Zr3N4 [Fd-3m, cubic] by DFT-PBEsol (remark: without LO-TO splitting) -> highest optical phonon frequency at Γ 776 cm-1